DFT results

With the study of a defect (r2SCAN, against HSE06's band edges), we obtain for copper-site nickel in Ba$_2$Cu$_3$VS$_6$ in C2/c, monoclinic an energy of formation of the defect with the Fermi energy at the gap centre, in the growth limit that favours it of 0.00 eV.

With the study of a defect (r2SCAN+rVV10, against HSE06's band edges), we obtain for interstitial boron in Mg$_3$CdTe$_4$ in P$\bar{4}$3m, cubic an energy of formation of the defect with the Fermi energy at the gap centre, in the growth limit that favours it of 4.59 eV and an energy to form the interstitial from its elemental reservoir at a mid-gap Fermi level of 4.59 eV.

With the study of a defect (r2SCAN, against HSE06's band edges), we obtain for V on Si's site in 8H-SiC in P63mc an energy of formation of the defect with the Fermi energy at the gap centre, in the growth limit that favours it of 2.55 eV.

Calculations on indium-site tin in Ag$_3$InGa$_2$Se$_6$ in I$\bar{4}$, tetragonal with the study of a defect (r2SCAN+rVV10, against HSE06's band edges) yield an energy of formation of the defect with the Fermi energy at the gap centre, in the growth limit that favours it of 0.32 eV.

Calculations on interstitial hydrogen in MgHg$_2$Cd$_2$Se$_5$ in I$\bar{4}$m2, tetragonal with the study of a defect (r2SCAN+rVV10, against HSE06's band edges) yield an energy of formation of the defect with the Fermi energy at the gap centre, in the growth limit that favours it of 0.96 eV.

Calculations on silicon-site chromium in SiO$_2$ in Ibam, orthorhombic with the study of a defect (r2SCAN, against HSE06's band edges) yield an energy of formation of the defect with the Fermi energy at the gap centre, in the growth limit that favours it of 1.42 eV.

With the study of a defect (r2SCAN, against HSE06's band edges), we obtain for interstitial sulfur in NaBaSn in Imm2, orthorhombic an energy of formation of the defect with the Fermi energy at the gap centre, in the growth limit that favours it of 1.99 eV and an energy to form the interstitial from its elemental reservoir at a mid-gap Fermi level of -2.06 eV.

Calculations on interstitial nickel in Mg$_3$HgS$_4$ in P$\bar{4}$3m, cubic with the study of a defect (r2SCAN, against HSE06's band edges) yield an energy of formation of the defect with the Fermi energy at the gap centre, in the growth limit that favours it of 1.28 eV and an energy to form the interstitial from its elemental reservoir at a mid-gap Fermi level of 0.78 eV.